When the etch step (*Si)SiF3 + HCl(g) → *SiH + SiClF3(g) (HCl breaking the last Si-Si back bond; once the site has reacted with 2 HF) on Si(110), with one H on each top Si atom (1.25 nm² cell) is calculated with r2SCAN+rVV10 (remark: may include the relief of strain in an etched pit), the zero-point vibrational energy (ZPVE) correction to the reaction energy, with reactants and products at infinite separation is 0.05 eV.